Calculated properties

Task: estimate the DFT-PBEsol result for a 4-atom Bi cluster on Rh(111) (lowest flat-lying form).
Answer: shortest Bi-Bi distance within the cluster 3.30 Å, shortest distance to a surface Rh atom 2.62 Å, net Bader charge on the cluster 1.51 e, net Hirshfeld spin moment on the cluster 0.0 μB and adhesion energy against the free cluster frozen in this shape (positive if bound) 14.90 eV

Q: What does DFT-r2SCAN give for Ga-site P in the core of the 30° Ga-core Shockley partial in cubic GaAs (gallium(III) arsenide) (F-43m) (Burgers vector 1/6⟨112⟩, line along ⟨110⟩, glide plane (111), core structure: glide set, with its core atoms paired along the line, one defect per 16.0 Å of line) (remark: not checked against measurements)?
A: The transition level above the bulk valence band (+2/+1, in the bulk) is 0.45 eV and the transition level above the bulk valence band (+1/0, in the bulk) is 0.73 eV.

Task: estimate the r²SCAN+rVV10 result for HNMe2 adsorbed on bare amorphous Al2O3 (associative (non-dissociative) adsorption at 0.90 nm⁻²) (remark: one small patch, and a learned potential made the glass).
Answer: net Bader charge on the adsorbate 0.02 e and vacuum level shift on adsorption -1.35 eV

Q: What does DFT-r2SCAN give for a Zn atom (bonded to 4 O; 2.72 Å from the defect) at an O vacancy (charge +2; the missing O was bonded to 2 Ga and 2 Zn; nearest metals Zn at 2.1 Å, Ga at 2.5 Å, Ga at 2.6 Å, Ga at 2.6 Å and Zn at 2.7 Å) in amorphous GaZnO_x (Ga/Zn = 1/2) (remark: such values missed their lab check; a learned potential made the glass)?
A: The quadrupole coupling C_Q of ⁶⁷Zn is 40.1 MHz and the field-gradient asymmetry η is 0.19.

Task: estimate the PBE0-D3(BJ) on r²SCAN+rVV10 geometries result for the reaction Ta-N + CH3OH → Ta-OCH3 + H-N of one molecule with one Ta-N bond in amorphous Ta3N5 (at one 2.04 Å bond picked as typical, with the attacked Ta bonded to 6 N, and the leaving N to 4 Ta at angles of 99°, 112° and 127° to the bond) (remark: a learned potential made the glass; the molecule splits at another bond first; the attacked bond doesn't fully break).
Answer: computed gap of the cell at Γ (in the product) 2.97 eV

Q: What does PBEsol on r²SCAN+rVV10 geometries give for an unsupported 4-cation-layer slab model of the rutile (P42/mnm) SnO2 (110) surface (2×1 slab, coverage of 2 HF per 43 Å² on each face) (remark: not checked against measurements; sensitive to the arrangement of H)?
A: The magnitude of the difference between its faces' vacuum levels is 0.00 eV.

Task: estimate the DFT-HSE06 result for a zirconium–oxygen defect pair (Zr(In)–O(i)) in bixbyite indium sesquioxide (Ia-3) (most stable configuration of each charge state) (remark: not checked against measurements).
Answer: lowest principal value of the elastic dipole (positive if it expands the crystal) (charge -1, Fermi level at the valence band top) 4.1 eV, middle principal value of the elastic dipole (positive if it expands the crystal) (charge -1, Fermi level at the valence band top) 8.8 eV and highest principal value of the elastic dipole (positive if it expands the crystal) (charge -1, Fermi level at the valence band top) 9.8 eV

Task: estimate the r²SCAN with a full core hole result for an O atom (neighbours Ga at 1.86 Å (which has 5 O), In at 2.13 Å (5 O), In at 2.17 Å (6 O)) in amorphous 2:1:2 indium-gallium-zinc oxide (quenched, defect-free, sample ID 5, 1 eV broadening applied, energy calibrant: measured ZnO peak) (remark: such values missed their lab check; a learned potential made the glass).
Answer: onset of the O K-edge absorption (where the cross-section reaches 0.25 Mb) 531.40 eV, centroid of the O K-edge absorption (over 528 to 548 eV) 538.40 eV, peak energy of the O K-edge absorption (1st of 2 peaks) 533.0 eV and peak energy of the O K-edge absorption (2nd of 2 peaks) 538.4 eV

Task: estimate the HSE06 on r²SCAN geometries result for an O atom (bonded to 1 In and 3 Zn; 2.53 Å from the defect) at interstitial H (charge -1; as H on metal; nearest metals Zn at 1.6 Å, Zn at 1.7 Å, Zn at 2.0 Å, Zn at 2.6 Å and Zn at 3.4 Å) in amorphous InZnO_x (In/Zn = 1/3) (remark: such values missed their lab check; a learned potential made the glass; usually not the lowest form at this charge).
Answer: quadrupole coupling C_Q of ¹⁷O -0.89 MHz

Task: estimate the RPBE-D3//r²SCAN+rVV10 result for Mo(CO)6 on Ge(100)-(2×1) bearing an OH–H pair on every dimer in the same-side (non-alternating) arrangement along the row (associative (non-dissociative) adsorption at 0.78 nm⁻²) (remark: not checked against measurements).
Answer: adsorption energy (negative if bound) -0.51 eV

Task: estimate the optB88-vdW//rev-vdW-DF2 result for the reaction HCOOH* → HCOO* + H* on Mo(110) precovered with 2.7 CH2CHCH2 per nm² (1.12 nm² cell) (remark: the same calculation in rev-vdW-DF2 missed its lab check on clean surfaces' barriers; further bonds break past the saddle).
Answer: activation barrier from the adsorbed reactant 0.45 eV, reverse activation barrier from the separately adsorbed products 1.69 eV and energy of the transition state less that on the clean surface, both relative to the gas -0.09 eV

Q: What does RPBE ΔSCF on r²SCAN+rVV10 geometries give for a Si atom (bonded to 4 Br, and to O of the surface) of intact adsorbed SiBr4 on (0001) face of ruthenium with 25% of its hcp hollows filled by oxygen in a 2×2 superstructure (surface coverage 0.99 nm⁻²) (remark: not checked against measurements; at best metastable, as a reacted form is lower)?
A: The core-level Si 2p3/2 binding-energy shift (relative to Si bonded to 4 Br in gaseous SiBr4, after adding the adsorbate-free surface's work function) is -2.33 eV.

Task: estimate the DFT-HSE06 result for an arsenic interstitial defect (As(i)) in cubic Zn3MgSe4 (P-43m) (chemically ordered alloy) (remark: a lower state may be missing; the guest may have taken a host atom's site; a further charge may be stable; this method missed its lab check).
Answer: highest stable charge 3 e

Q: What does PBEsol on HSE06 geometries give for an aluminum–chlorine defect pair (AlZr–ClO) in monoclinic zirconium oxide (P2_1/c) (charge +1, spin 1/2, on the O site with 3 Zr at a mean 2.09 Å, about C1 symmetry, nucleus: Zr with 7 O at 2.01 to 2.41 Å, 2.17 Å from the atom with the most spin) (remark: this charge is never the stable one; the isotropic part lacks core polarization)?
A: The axial ⁹¹Zr hyperfine coupling b (A∥ = a + 2b) is -0.01 MHz.

Q: What does DFT-HSE06 give for a calcium–iron defect pair (CaGa–FeGa) in alpha-gallium(III) nitride (charge 0, spin 2, about Cs symmetry, nucleus: Ga with 4 N at 1.93 to 1.98 Å, 3.13 Å from the atom with the most spin, mean of 2 alike) (remark: the isotropic part lacks core polarization)?
A: The isotropic ⁶⁹Ga hyperfine coupling a is 10.5 MHz and the axial ⁶⁹Ga hyperfine coupling b (A∥ = a + 2b) is 0.72 MHz.

Q: What does TASK on r²SCAN geometries give for I-substituted R3m InGaZnO4 (O-site fraction 1.56%, dopant density 7.7×10²⁰ cm⁻³) (Ga and Zn separated into different layers, periodic neutral dopants, 1Ga+3Zn neighbor site, undoped r2SCAN lattice parameters, w/o SOC) (remark: the same calculation in HSE06 missed its lab check)?
A: The computed change in the band gap (undoped host with as many electrons in jellium) is -0.023 eV, the rise of the absorption edge (undoped host with as many electrons in jellium) is 0.906 eV, the optical effective mass (undoped host with as many electrons in jellium) is 0.399 m_e and the unscreened plasma energy (undoped host with as many electrons in jellium) is 1.63 eV.

Task: estimate the ωB97X-D3(BJ) result for the exit-channel complex of the gas-phase RhH2Cl + BH3 → RhH3 + BH2Cl ligand exchange (spin multiplicity 1).
Answer: B-Cl distance (bond that the reaction forms) 1.83 Å and B-Cl Mayer bond order (bond that the reaction forms) 1.01

Q: What does binary-encounter-Bethe (BEB) theory on Hartree-Fock orbitals with an ωB97M-V threshold give for gaseous Co(MeCp)(C4H6) (name: (butadiene)(methylcyclopentadienyl)cobalt) (remark: not checked against measurements; its ionization threshold is unsure)?
A: The total electron-impact ionization cross section at 50 eV is 23.1 Å², the total electron-impact ionization cross section at 70 eV is 25.0 Å², the total electron-impact ionization cross section at 100 eV is 25.0 Å², the total electron-impact ionization cross section at 200 eV is 20.7 Å², the total electron-impact ionization cross section at 500 eV is 12.7 Å² and the total electron-impact ionization cross section at 1000 eV is 7.82 Å².

Task: estimate the PBEsol on HSE06 geometries result for an N vacancy (charge +1; 4.2 Å into the amorphous Si3N4 from the interface; nearest its centre are Si at 1.3 Å, Si at 1.7 Å and N at 2.4 Å) in a stack of Si3N4/Si(111) stack (remark: atoms' shifts narrowly missed their lab check; one small model of the interface; atoms move off their sites).
Answer: initial-state Si 2p binding-energy shift caused by the defect (one atom 1.3 Å from the defect's centre) 0.40 eV, initial-state Si 2p binding-energy shift caused by the defect (one atom 1.7 Å from the defect's centre) 0.11 eV, initial-state N 1s binding-energy shift caused by the defect (one atom 2.4 Å from the defect's centre) 0.33 eV, initial-state N 1s binding-energy shift caused by the defect (one atom 2.6 Å from the defect's centre, the lower in value of 2 sorts there) 0.49 eV, initial-state N 1s binding-energy shift caused by the defect (one atom 2.6 Å from the defect's centre, the higher in value of 2 sorts there) 0.86 eV and initial-state N 1s binding-energy shift caused by the defect (one atom 2.7 Å from the defect's centre, the lower in value of 2 sorts there) 0.23 eV

Q: What does r²SCAN+rVV10 give for the band of the Ge-Si stretch of SiH3 bonded to Ge (one mode per cell) at the reacting site after the step SiH3Cl(g) → SiH3* + Cl* (at neighbouring atoms of two dimers in one row (bare Ge and bare Ge)) on otherwise hydrogen-saturated 2×1 silicon (001) surface (in-plane cell area of 2.4 nm²) (remark: not checked against measurements; the product may have lower forms)?
A: The infrared intensity (per cell, field normal to the surface) is 0.0 km/mol.

Q: What does DFT-HSE06 give for Zn on Si's site near the interface of amorphous SiO2 on amorphous InGaZnO4 (model 2) (5.7 Å into the amorphous SiO2 from interface 2, at a site bonded to 4 O) (remark: one site in one model; this method missed its lab check)?
A: The isotropic O-17 hyperfine coupling of the atom with the most spin (charge state -1) is -53.2 MHz.

Task: estimate the DFT-PBEsol result for a freestanding 3.96 nm (0001) film of hexagonal Co (cobalt metal) (P6_3/mmc) (thickness of 20 atomic planes).
Answer: relaxed interlayer spacing (layers 1 and 2 from the top) 1.924 Å, relaxed interlayer spacing (layers 2 and 3 from the top) 2.013 Å and relaxed interlayer spacing (layers 3 and 4 from the top) 1.968 Å

Task: estimate the r²SCAN molecular dynamics result for one impact of a neutral 35 eV Ar atom on rearranged form of bare β-Si3N4(0001) (incident along the normal, on a line that passes 1.78 Å from N 0.8 Å below the top and 0.46 Å from Si 1.9 Å below the top, slab at 0 K) (remark: not checked against measurements; one trajectory, not a mean).
Answer: kinetic energy of the reflected Ar 3.90 eV, share of its energy that the reflected Ar keeps 11.1 %, exit angle of the reflected Ar (from the normal) 8 degrees and scattering angle of the reflected Ar (from its incident direction) 172 degrees

Task: estimate the HSE06 ΔSCF on r²SCAN+rVV10 geometries result for a C atom (bonded to H, 2 C and Mg; one of 2 alike) of intact adsorbed MgCp2 on bare anatase TiO2(101) (coverage 0.86 per nm²) (remark: its lab check passed, but had no case like this; partly dissociated, with a bond stretched by over 18%).
Answer: core-level C 1s binding energy (from the vacuum level of the adsorbate-free surface, calibrated to one measured line) 288.86 eV

Q: What does rev-vdW-DF2//r²SCAN+rVV10 give for the reaction Zn(CH3)2* → Zn vacancy + Zn(CH3)2(g) at a top Zn atom (originally bonded to 5 F) on (101) ZnF2 surface (surface area of 1.32 nm² per cell) (remark: not checked against measurements; a state may be metastable)?
A: The desorption energy of the etch product is 0.90 eV.

Q: What does DFT-r2SCAN give for an N vacancy with added 2 H near the interface of Al2O3 on GaN(0001) (0.9 Å into the GaN from interface 2, the N face, (000-1), of GaN against Al2O3) (remark: one site in one model; one charge is only metastable; the same calculation in HSE06 missed its lab check)?
A: The transition level above valence band of GaN (+3/+2) is 2.42 eV, the transition level above valence band of GaN (+1/0) is 2.87 eV, the transition level above valence band of GaN (+1/-1) is 2.71 eV and the transition level above valence band of GaN (0/-1) is 2.55 eV.

Q: What does rev-vdW-DF2 give for the reaction Ta(CH3OH)(CH3O)3(NH)* → Ta(CH3O)3(NH)* + CH3OH* on N-terminated ε-TaN(10-11) (remark: this method puts whole depositions too far uphill)?
A: The reaction energy (each species adsorbed separately) is -0.96 eV.

Q: What does harmonic transition-state theory on rev-vdW-DF2 give for the bond-breaking step Al(CH3)2Cl* → Al(CH3)Cl* + CH3* on η2-CuAl(001) (b < c < a) terminated in Al/Cu (remark: this method missed its lab check on barriers)?
A: The log10 of the forward rate constant in s⁻¹ (200 °C) is 7.1, the log10 of the forward rate constant in s⁻¹ (300 °C) is 8.1, the log10 of the forward rate constant in s⁻¹ (400 °C) is 8.8, the log10 of the backward rate constant in s⁻¹ (300 °C, per site at unit coverages) is 6.1 and the log10 of the reaction probability per collision from the gas (300 °C) is 0.0.

Task: estimate the HISS result for an N vacancy near the interface of pseudomorphic Al0.5Ga0.5N on GaN(0001) (6.1 Å into the Al0.5Ga0.5N from interface 1, the Ga face, (0001), of GaN against Al0.5Ga0.5N, at a site bonded to 2 Al + 2 Ga) (remark: one site in one model; shallow levels aren't counted).
Answer: stable charge with the Fermi level at the VBM of GaN 3 e and stable charge with the Fermi level at the CBM of GaN 0.00 e

Task: estimate the HSE06 on r²SCAN geometries result for a Zn atom (bonded to 3 O and 1 H; to 4 O without the defect; 1.85 Å from the defect) at interstitial H (charge -1; as H on metal; nearest metals Zn at 1.6 Å, Zn at 1.8 Å, Ga at 2.5 Å, Zn at 3.1 Å and In at 3.2 Å) in amorphous In-Ga-Zn oxide (In:Ga:Zn = 1:3:6) (remark: such values missed their lab check; a learned potential made the glass; usually not the lowest form at this charge).
Answer: quadrupole coupling C_Q of ⁶⁷Zn 24.4 MHz

Q: What does r²SCAN + T-matrix give for interstitial F in monoclinic HfO2 (P21/c) (charge -1) (remark: not checked against measurements; the defect's scattering is probably a little low; a charged defect's resonance can depend on the cell's size; the host's anharmonic force constants fit less well than usual)?
A: The lowest resonant phonon-scattering frequency (sharp or broad, from the scattering phase shifts) is 4.8 THz.

Q: What does PBEsol on HSE06 geometries give for Al on Hf's site next to Ga on Hf's site in HfZrO4 (Pc) (polar orthorhombic phase, Hf and Zr in alternate (001) planes, charge -1, spin 1/2, about C1 symmetry, nucleus: Zr with 7 O at 2.02 to 2.31 Å, 2.22 Å from the atom with the most spin) (remark: this charge is never the stable one; the isotropic part lacks core polarization)?
A: The axial ⁹¹Zr hyperfine coupling b (A∥ = a + 2b) is -0.55 MHz.